Computed values

1. MoSeTe, bismuth at the tellurium position in a sheet, 1/12 substitution: HSE06 ionization energy 5.29 eV
2. (1 1 0)-oriented double perovskite Ba<sub>2</sub>CdTeO<sub>6</sub> surface, d<sub>slab</sub> = 11.8 Å: r2SCAN+D3(BJ)-ATM ionization energy 5.94 eV
3. (11-20)-oriented MgCu<sub>2</sub>Se<sub>2</sub> surface (space group #166), d<sub>slab</sub> = 7.8 Å: optB86b-vdW ionization energy 5.12 eV
4. (0 1 0)-oriented BaS<sub>3</sub> surface (space group #41), d<sub>slab</sub> = 8.6 Å: r2SCAN ionization energy 4.95 eV